| Crystal | Space group | Case | Functional | Bader charge of Os [e] | Magnetic moment of Os [μB] | Relaxation volume [Å³] | Shortest Os-Al distance [Å] | Shortest Os-Ir distance [Å] |
|---|---|---|---|---|---|---|---|---|
| cubic intermetallic IrAl | Pm3̄m | Os incorporated on the Ir sublattice | r²SCAN | -2.46 | 0 | -0.7 | 2.57 | 3.01 |